Calculated properties

GGA-PBEsol predicts that Eu2FeH6 in Fm-3m (+1% biaxial strain in the (001) plane) has a net magnetic moment μ of 1.6 μB/atom.

r2SCAN+rVV10 predicts that YCuMnGe2 in I-4m2 (+0.75% uniaxial strain along [110]) has a net magnetic moment μ of 0.7 μB/atom.

r2SCAN+SOC predicts that Co₂NiCdN (cobalt nickel cadmium nitride) in P4/mmm has a net magnetic moment μ of 0.6 μB/atom.

HSE gives Co3Rh in Pm-3m a net magnetic moment μ of 1.8 μB/atom.